Simulation summary

DFT-r2SCAN predicts that an O atom (bonded to 1 In and 2 Ga at 1.84 to 2.16 Å) in InGaZnO₄ in the amorphous state (pristine, quenched model 2) (remark: such values missed their lab check; a learned potential made the glass) has a C_Q(¹⁷O) of 4.86 MHz and an electric field gradient asymmetry parameter of 0.29.